Calculated properties

Nb2Fe3Zn (space group P63/mmc) by DFT-r2SCAN => electron occupation of the 4d subshell per niobium atom 4.5, normalized first moment of the occupied Nb 4d projected density of states about EF -2.23 eV, electron occupation of the 3d subshell per iron atom 6.8, normalized first moment of the occupied Fe 3d projected density of states about EF -2.62 eV, electron occupation of the 3d subshell per zinc atom 9.9, normalized first moment of the occupied Zn 3d projected density of states about EF -7.44 eV
ZnAlBS₄ (space group I4̄) by DFT-r2SCAN => electron occupation of the 3d subshell per zinc atom 10, centre of gravity of the occupied Zn 3d states with respect to the top of the valence band -6.09 eV, electron occupation of the 3p subshell per aluminum atom 1.6, electron occupation of the 2p subshell per boron atom 2.3, electron occupation of the 3p subshell per sulfur atom 4.7, centre of gravity of the occupied S 3p states with respect to the top of the valence band -2.59 eV
Sc₅As₂P₂ (space group Cmce) by DFT-r2SCAN => electron occupation of the 3p subshell per phosphorus atom 4.0, normalized first moment of the occupied P 3p projected density of states about EF -3.89 eV
Tl₂SiSeS₂ (space group P1̄) by r2SCAN+rVV10 => electron occupation of the 3p subshell per sulfur atom 4.6, centre of gravity of the occupied S 3p states with respect to the top of the valence band -2.83 eV
UO₂(NO₃)₂·6H₂O (space group Cmc2₁) by r2SCAN+rVV10 => electron occupation of the 5f subshell per uranium atom 2.6, centre of gravity of the occupied U 5f states with respect to the top of the valence band -1.24 eV, electron occupation of the 2p subshell per oxygen atom 4.6, centre of gravity of the occupied O 2p states with respect to the top of the valence band -2.68 eV
Ca₂MnPt₃Ge₄ (space group P4̄m2) by DFT-r2SCAN => electron occupation of the 3d subshell per manganese atom 5.6, normalized first moment of the occupied Mn 3d projected density of states about EF -3.06 eV, electron occupation of the 5d subshell per platinum atom 9.0, normalized first moment of the occupied Pt 5d projected density of states about EF -3.94 eV, electron occupation of the 4s subshell per germanium atom 1.5, normalized first moment of the occupied Ge 4s projected density of states about EF -9.06 eV
Sc₆CrSb₂ (space group P6̄2m) by DFT-r2SCAN => electron occupation of the 5p subshell per antimony atom 4.1, normalized first moment of the occupied Sb 5p projected density of states about EF -3.24 eV
In12Ga4Rh2O15 (space group Pmn21) by DFT-r2SCAN => electron occupation of the 4p subshell per gallium atom 0.8, centre of gravity of the occupied Ga 4p states with respect to the top of the valence band -4.70 eV, electron occupation of the 4d subshell per rhodium atom 8.4, centre of gravity of the occupied Rh 4d states with respect to the top of the valence band -1.85 eV, electron occupation of the 2p subshell per oxygen atom 4.9, centre of gravity of the occupied O 2p states with respect to the top of the valence band -3.76 eV
La₂AgSi₂ (space group P4/mbm) by DFT-r2SCAN => electron occupation of the 3p subshell per silicon atom 3.0, normalized first moment of the occupied Si 3p projected density of states about EF -2.18 eV
La₂ScAg₃Sn₄ (space group P4̄m2) by DFT-r2SCAN => electron occupation of the 5d subshell per lanthanum atom 2.0, normalized first moment of the occupied La 5d projected density of states about EF -2.28 eV, electron occupation of the 4f subshell per lanthanum atom 0.2, normalized first moment of the occupied La 4f projected density of states about EF -1.54 eV, electron occupation of the 3d subshell per scandium atom 1.7, normalized first moment of the occupied Sc 3d projected density of states about EF -1.72 eV
CsAgCl₂ (space group P4/nmm) by r2SCAN+rVV10 => electron occupation of the 5p subshell per cesium atom 6.0, centre of gravity of the occupied Cs 5p states with respect to the top of the valence band -7.35 eV, electron occupation of the 4d subshell per silver atom 9.9, centre of gravity of the occupied Ag 4d states with respect to the top of the valence band -2.10 eV, electron occupation of the 3p subshell per chlorine atom 5.7, centre of gravity of the occupied Cl 3p states with respect to the top of the valence band -2.46 eV
BaSr₂IrO₅ (space group Immm) by DFT-r2SCAN => electron occupation of the 5p subshell per barium atom 5.9, centre of gravity of the occupied Ba 5p states with respect to the top of the valence band -12.51 eV, electron occupation of the 5d subshell per iridium atom 6.7, centre of gravity of the occupied Ir 5d states with respect to the top of the valence band -3.60 eV, electron occupation of the 2p subshell per oxygen atom 5.1, centre of gravity of the occupied O 2p states with respect to the top of the valence band -3.40 eV
NbCuIn (space group I4mm) by DFT-r2SCAN => electron occupation of the 4d subshell per niobium atom 4.4, normalized first moment of the occupied Nb 4d projected density of states about EF -2.15 eV, electron occupation of the 3d subshell per copper atom 9.7, normalized first moment of the occupied Cu 3d projected density of states about EF -3.62 eV, electron occupation of the 5s subshell per indium atom 1.0, normalized first moment of the occupied In 5s projected density of states about EF -6.76 eV
Nb4InC2Se (space group P-6m2) by DFT-r2SCAN => electron occupation of the 4d subshell per niobium atom 4.1, normalized first moment of the occupied Nb 4d projected density of states about EF -3.48 eV, electron occupation of the 5s subshell per indium atom 1.1, normalized first moment of the occupied In 5s projected density of states about EF -5.88 eV, electron occupation of the 5p subshell per indium atom 2.1, normalized first moment of the occupied In 5p projected density of states about EF -3.06 eV
SrCaAl (space group Pnma) by DFT-r2SCAN => electron occupation of the 3p subshell per aluminum atom 3.4, normalized first moment of the occupied Al 3p projected density of states about EF -0.83 eV
Mg₄GaSn₃ (space group Pmm2) by DFT-r2SCAN => electron occupation of the 4s subshell per gallium atom 1.5, normalized first moment of the occupied Ga 4s projected density of states about EF -6.27 eV, electron occupation of the 4p subshell per gallium atom 2.9, normalized first moment of the occupied Ga 4p projected density of states about EF -2.91 eV, electron occupation of the 5s subshell per tin atom 1.6, normalized first moment of the occupied Sn 5s projected density of states about EF -7.71 eV